r2SCAN+D3(BJ)-ATM run on Sc₃CuO₆ in P-1, under biaxial strain of +3% in the (010) plane, other dimensions fixed (remark: doubtful) finished: mean electronic dielectric constant ε_∞ = 6.109, static refractive index n(0) averaged over directions = 2.472
SevenNet-l3i5 (machine-learned potential) run on Ni₂SnIn in P4/mmm finished: elastic stiffness coefficient c44 = 9.90 GPa, Poisson's ratio from the Hill-averaged bulk and shear moduli = 0.465, polycrystalline longitudinal elastic wave velocity v_l = 3.505 km s⁻¹, polycrystalline shear wave velocity = 0.892 km s⁻¹, Debye temperature from elastic constants = 120.5 K